Simulation summary

Compound & Symmetry & Method & Result \\
\hline
Ba3Al2Bi4 & C2/c & r²SCAN shifted to the HSE06 gap+SOC & theoretical energy difference ΔE (absorption onset minus band gap) 0.00 eV; optical absorption edge at 10 μm⁻¹ (direct transitions only) 1.36 eV; α at 589 nm (direct transitions only) 33 per μm; photovoltaic efficiency limit of a 0.5 μm film from direct optical transitions 7.5 % \\
Cs1 F6 Mo1 Rb2 & P2_1/c & r²SCAN+U & energy offset ΔE to the next same-spin valence band 0.00 eV \\
Ca3 I2 N2 Sr1 & P3m1 & HSE06 & theoretical band gap 3.23 eV \\
BaCo2P4 & I4/mmm & r2SCAN & incompressibility 110 GPa \\
Ba1 Mg1 Sb2 Sr1 & Cmc2_1 & r²SCAN+rVV10 & energy spacing of the two uppermost valence bands 0.10 eV \\
Cs6AlSb3 & P21/m & r²SCAN+rVV10 & shear modulus G 9.2 GPa; elastic modulus 23.0 GPa; Poisson's ratio 0.25; volumetric mass density 4.54 g/cm^3; bulk modulus under hydrostatic loading 15.2 GPa; A^U 0.23 \\
C8H18N3OP & P-1 & r²SCAN+rVV10 & average C Bader charge 0.13 e; average H Bader charge 0.08 e; average P Bader charge 3.68 e; average O Bader charge -1.54 e; average N Bader charge -1.55 e \\
La1 Ni4 Si4 & I4/m & r2SCAN & intraband plasma frequency 3.03 eV; root mean square (RMS) electron velocity on the Fermi surface 3.62 ×10⁵ m/s; ρ·λ 20.7 ×10⁻¹⁶ Ω m²; plasma frequency along the direction where it is lowest 2.87 eV; maximum plasma frequency 3.11 eV; resistivity–mean free path product along the best axis 19.7 ×10⁻¹⁶ Ω m² \\